TiPd2Zn (P4/mmm) / DFT (PBEsol) / computed energy gap: 0.00 eV
BiAsTe2 (P3m1) / vdW-DF-cx / formation energy: -0.09 eV per atom